[r2SCAN+D4] LiNb3I8 in P3m1: density-of-states mass of the electrons = 6.96 mₑ, electrons' least distance to the next band, among the states near their edge = 0.30 eV, electron mass in the lightest direction = 12.6 mₑ, electron mass in the heaviest direction = 20.53 mₑ, electrons' distance to the next band at their edge = 0.60 eV, density-of-states mass of the holes = 2.41 mₑ
[r2SCAN] monoclinic BiNbO4 in No. 5: density = 6.55 g/cm³, energy above competing phases = 104 meV/atom, cohesive energy = 5.52 eV/atom; vs experiment: BiNbO4 (phase not stated): density = 7.297 g/cm³ (from XRD lattice parameters)
[r2SCAN] tetragonal LaI2 in No. 139: phonon-limited resistivity at 300 K = 65.9 μΩ cm; vs experiment: resistivity = 64 μΩ cm (polycrystal, 298 K, AC potential drop)
[r2SCAN] antiperovskite Sr3SnO in No. 221: shear modulus = 40 GPa, Young's modulus = 95 GPa
[r2SCAN+rVV10] cotunnite-type CaH2 in No. 62: change of the mean refractive index with pressure = 5.03 10⁻³ per GPa, largest stress-optic coefficient = 4.88 per TPa, largest acousto-optic figure of merit for longitudinal sound = 1.18 10⁻¹⁵ s³/kg, largest Brillouin figure n⁷p²/ρv = 114 10⁻⁹ m² s/kg
[r2SCAN+rVV10] orthorhombic SbSeI in No. 62: density = 5.35 g/cm³, cohesive energy = 2.64 eV/atom; vs experiment: density = 5.88 g/cm³ (298 K, X-ray)
[r2SCAN+rVV10] tetragonal AcSbO in No. 129: energy of formation = -2.45 eV/atom
[the Bethe-Salpeter equation (on r2SCAN's bands)] CsGeVO4 in P3m1, gap: G0W0: binding energy of the lowest singlet exciton by the Bethe-Salpeter equation = 1.167 eV, height of the first bright exciton above the lowest singlet = 0.000 meV, separation of the lowest singlet from the first that isn't dark = 0.000 meV, total oscillator strength of the first bright exciton = 0.59 per nm³, best-polarised oscillator strength of the first bright exciton = 0.9 per nm³, height of the lowest singlet exciton above the lowest triplet = 149.4 meV
[r2SCAN] BaSnF4 in P4/nmm: electronic permittivity = 3.10
[r2SCAN] rhombohedral Ba3WO6 in No. 148 (remark: without LO-TO splitting): top optical phonon = 793 cm-1
[a calculation of effective masses (r2SCAN on HSE06's structure, without spin-orbit coupling)] hexagonal YAgO2 in No. 194: mean hole mass = 2.85 mₑ, density-of-states mass of the electrons = 0.70 mₑ, electron mass in the lightest direction = 0.39 mₑ, electron mass in the heaviest direction = 0.98 mₑ, electrons' distance to the next band at their edge = 1.31 eV, density-of-states mass of the holes = 16.81 mₑ
[r2SCAN+D4] monoclinic CuHS in No. 4: energy of formation = -0.17 eV/atom
[r2SCAN] hexagonal LiF in No. 194: static permittivity = 6.0; vs experiment: LiF (Fm-3m): static permittivity = 9.27 (298 K, static field)
[r2SCAN] orthorhombic NaBC4O8 in No. 63: net moment = 0.00 μB/atom
[r2SCAN+rVV10] trigonal AlGe2HTe in No. 156: volume = 23.6 Å³/atom
[r2SCAN+U] double perovskite Ca2CrSbO6: holes' least distance to the next band, among the states near their edge = 0.00 eV, hole mass in the lightest direction = 2.45 mₑ, hole mass in the heaviest direction = 2.93 mₑ, holes' distance to the next band at their edge = 0.00 eV, distance from the electrons' edge to the other spin's = 0.49 eV, distance from the holes' edge to the other spin's = 1.30 eV